r²SCAN predicts that the tetragonal In$_2$NiCo(110) surface [P4/mmm] (6.6 Å film) has a D(E) averaged from about 0.2 eV below to about 0.2 eV above E$_F$ of 0.807 states/eV per atom, a spin polarization near the Fermi level of -29.11 % and a largest atomic spin magnetic moment of 1.413 μ_B.
PBE+D3(BJ) predicts that ZrSSe [P3m1] has a harmonic average of the effective mass of holes over crystal directions of 0.358 m0.
PBEsol gives tetragonal AlBP$_2$ [P$\bar{4}$m2] an a-axis length of 3.470 Å, a lattice constant c of 5.218 Å, a density of 2.637 g/cc, an avg. NN distance r$_{NN}$ of 2.110 Å and an average nearest-neighbor distance around P (CN = 4) of 2.178 Å.
PBEsol predicts that the hexagonal AgCaP(10$\bar{1}$0) surface [P$\bar{6}$2m] (6.0 Å film) has an avg. NN distance r$_{NN}$ of 2.651 Å, a separation of the film's two opposite outermost atomic planes of 4.886 Å and a separation of the closest pair of atoms of 2.538 Å.
LDA predicts that the (100) surface of SnPbGe2 [Pmn21] (6.6 Å film) has a work function of 4.97 eV.
SevenNet-l3i5 (machine-learned potential) predicts that Co6Cu [R-3m] has an incompressibility of 156 GPa.
HSEsol predicts that monoclinic MoWTe$_4$ [Cm] has a calculated min. direct gap of 1.389 eV.
PBE gives rhombohedral CrAgTe$_2$ [R3m] an a-axis length of 4.110 Å, a lattice constant c of 21.73 Å, a density of 6.503 g/cc, an avg. NN distance r$_{NN}$ of 2.744 Å and a separation of the closest pair of atoms of 2.715 Å.